First-principles data

According to r2SCAN, AgMgBa₂ (Amm2, No. 38) has a magnetisation of 0.009 T and a spin polarisation at Fermi level of -2 %. According to r2SCAN with spin–orbit coupling, ZrTe₆Cl₆ (Pbcm, No. 57) has a valence spin splitting of 0.00 meV, a valence spin splitting coefficient α of 0.00 eV Å, a conduction spin splitting of 0.00 meV and a conduction spin splitting coefficient α of 0.00 eV Å. At the HSE06 level, LaLi₃Te₃ (R3̄, No. 148) shows a calculated least direct gap of 2.91 eV, a calculated band gap with spin-orbit coupling of 2.31 eV and a calculated least direct gap with spin-orbit coupling of 2.74 eV. According to r2SCAN, ordered SrCu₂As₀.₅P₁.₅ (P4̄m2, No. 115) has a plasma frequency of 4.58 eV, a rms Fermi velocity of 6.49 ×10⁵ m/s, a resistivity times mean free path of 16.3 ×10⁻¹⁶ Ω m², a lowest plasma frequency of 2.20 eV, a highest plasma frequency of 5.39 eV and a resistivity times mean free path along best axis of 12.0 ×10⁻¹⁶ Ω m². According to r2SCAN, RhTaB₃ (Cmcm, No. 63) has an elastic constant (C11) of 508 GPa, an elastic constant (C12) of 197 GPa, an elastic constant (C13) of 212 GPa, an elastic constant (C22) of 614 GPa, an elastic constant (C23) of 183 GPa and an elastic constant (C33) of 546 GPa. According to r2SCAN, MgIrCuZn (Pmmm) has an energy of formation of -0.2 eV per atom. At the r2SCAN+rVV10 level, Dy₂NdK₃Se₆ (C2/m, No. 12) shows an electron density of states mass of 1.4 m_e, an effective density of conduction states at 300 K of 4e+19 per cm³, a distance to the next conduction band of 0.37 eV, a hole mass of 0.71 m_e, a hole density of states mass of 1.3 m_e and an effective density of valence states at 300 K of 3.8e+19 per cm³. At the r2SCAN+rVV10 level, Sn-119 Moessbauer spectrometry of SnSb₇ (Pm, No. 6) shows an isomer shift against CaSnO3 or SnO2 (Sn) of 2.54 mm/s, a quadrupole splitting (Sn) of -0.42 mm/s, a field gradient Vzz (Sn) of 5.06 ×10²¹ V/m² and a field gradient's asymmetry (Sn) of 0.08. According to r2SCAN+U+rVV10, K₄MnRu₄(CO₃)₈·8H₂O (P1̄, No. 2) has a mean Bader basin volume (K) of 19.4 Å³, a mean Bader basin volume (Mn) of 10.2 Å³, a mean Bader basin volume (Ru) of 12.4 Å³, a mean Bader basin volume (H) of 1.9 Å³, a mean Bader basin volume (C) of 3.4 Å³ and a mean Bader basin volume (O) of 15.8 Å³. At the r2SCAN+U level, ordered Ba₀.₅Sr₀.₅Fe₂O₄ (Imm2, No. 44) shows a nearest neighbours (Fe–O) of 1.86 Å, a nearest neighbours (Sr–O) of 2.55 Å and a nearest neighbours (Ba–O) of 2.74 Å. According to r2SCAN, VBa₂S₃F₂ (Pnma, No. 62) has an energy of formation of -2.6 eV per atom. At the r2SCAN level, CoTaP (Pnma, No. 62) (remark: metallic, and in good metals electrons carry most of the heat) shows a bulk over shear modulus of 1.97, a longitudinal sound speed of 6.09 km/s, a transverse sound speed of 3.35 km/s, a mean sound speed of 3.74 km/s, a Debye temperature of 479 K and a minimum lattice thermal conductivity of 1.3 W/(m K).